{"formula": "PrAs", "sg": "Fm-3m", "xc": "PBEsol", "remark": "without LO-TO splitting", "maximum zone-center phonon frequency (no LO-TO splitting) [cm⁻¹]": 163}
{"formula": "AlSe₂Tl", "sg": "I4/mcm, #140", "case": "+2.25% (100) biaxial strain, out-of-plane dimension fixed", "xc": "PBEsol", "average nearest-neighbor distance [Å]": 2.637, "d_min(Se–first shell) [Å]": 2.437, "distance from Se to its farthest first-shell neighbor [Å]": 2.437}
{"formula": "F₃Ga₄N₃", "sg": "C2, #5", "xc": "LDA", "calculated band gap [eV]": 1.35}
{"formula": "GdO₃Sc", "sg": "P3m1, #156", "xc": "r2SCAN", "electron effective mass [m_0]": 1.03}
{"formula": "cubic H₂Lu", "xc": "PBEsol", "bulk modulus [GPa]": 98}
{"formula": "Rb4GeS4", "sg": "P-43m", "case": "-3% biaxial strain in the (001) plane", "xc": "PBEsol", "ΔE vs. the undeformed cell [meV/atom]": 7.354, "direction-averaged in-plane stress σ_ip (positive for tension) [GPa]": -1.313}
{"formula": "PtSSe₃V", "sg": "Pm, #6", "xc": "r²SCAN+rVV10", "net spin moment [μB/atom]": 0.17}
{"formula": "1T-HfSe2", "sg": "P-3m1", "xc": "r²SCAN+rVV10", "frequency of the lowest Γ-point optical mode (negative values denote imaginary frequencies) [cm⁻¹]": 105.8}
{"formula": "gamma AlTi", "case": "+2.4% (100) biaxial strain, out-of-plane dimension fixed", "xc": "MACE-MPA-0 (machine-learned potential)", "remark": "without LO-TO splitting", "maximum zone-center phonon frequency (no LO-TO splitting) [cm⁻¹]": 236}
{"formula": "BrCNaSr₂", "sg": "P4mm, #99", "case": "uniaxially strained by +1.5% along [100], zero transverse strain", "xc": "LDA", "density of states N(E) averaged over approximately E_F ± 0.2 eV [states/eV per atom]": 0.346}
{"formula": "scheelite GeHfO₄", "xc": "HSE06@PBE", "calculated band gap [eV]": 5.99}
{"formula": "SrZrSi2", "sg": "Amm2", "case": "+0.5% biaxial strain in the (001) plane", "xc": "PBEsol", "total DOS at the Fermi energy [states/eV per atom]": 0.526, "mean Fermi speed [10⁵ m/s]": 3.920, "ΔE vs. the undeformed cell [meV/atom]": 0.540, "direction-averaged in-plane stress σ_ip (positive for tension) [GPa]": 0.780}
{"formula": "Cs₂F₁₂LiNi₃", "sg": "C2/m, #12", "xc": "PBE+U", "ΔE_f [eV per atom]": -2.38}
{"formula": "AsNb₃P₃Ta", "sg": "Cm, #8", "case": "biaxial ε_∥ = +2%, (001) plane", "xc": "CHGNet 0.3.0 (machine-learned potential)", "atomic volume [A^3/atom]": 16.7}
{"formula": "CdO₃Sn₂", "sg": "C2/m, #12", "case": "+1.2% strain applied along the [010] axis", "xc": "r2SCAN", "cell length a [Å]": 9.922, "b lattice parameter [Å]": 5.554, "c lattice constant [Å]": 8.483, "mass density [g/cc]": 6.170, "average nearest-neighbor distance [Å]": 2.164, "d_min(Sn–first shell) [Å]": 2.127}
{"formula": "HfPtS₂Se₂", "sg": "P2/m, #10", "xc": "optB88-vdW", "atomic volume [A^3/atom]": 22.8}
{"formula": "Cu₂IN", "sg": "I-4m2, #119", "case": "at 2 GPa", "xc": "LDA", "ΔV/V [%]": -2.083}
{"formula": "Co₆Ge₆Hf", "sg": "P6/mmm, #191", "xc": "r2SCAN", "density of states N(E) averaged over approximately E_F ± 0.4 eV [states/eV per atom]": 0.569}
{"formula": "CO₈SiSn₂", "sg": "C2, #5", "xc": "mBJ", "electron effective mass [m_0]": 0.81}
{"formula": "InLiS", "sg": "P4/mmm, #123", "xc": "MACE-MPA-0 (machine-learned potential)", "frequency of the lowest Γ-point optical mode (negative values denote imaginary frequencies) [cm⁻¹]": -63.94}
{"formula": "LiInO2", "sg": "I41/amd", "case": "-2.4% biaxial strain in the (001) plane", "xc": "PBEsol", "out-of-plane strain ε_⊥ for the (001) orientation [%]": 4.846}
{"formula": "ScBN2", "sg": "R3m", "xc": "LDA", "orientationally averaged effective hole mass (harmonic average) [m_0]": 2.456}
{"formula": "Ge7C", "sg": "Amm2", "xc": "GFN1-xTB (tight binding)", "remark": "without LO-TO splitting", "maximum zone-center phonon frequency (no LO-TO splitting) [cm⁻¹]": 378}
{"formula": "Y2In2AlN5", "sg": "Imm2", "xc": "PBE", "remark": "doubtful", "orientationally averaged effective hole mass (harmonic average) [m_0]": 0.559}